crystal; space group; case; theory; electronic DOS in a window of about ±0.2 eV centered on the Fermi energy [states/eV per atom]
hexagonal Zr4SiC2P(11-20) surface; P-6m2, No. 187; 6.7 Å film; r2SCAN; 0.506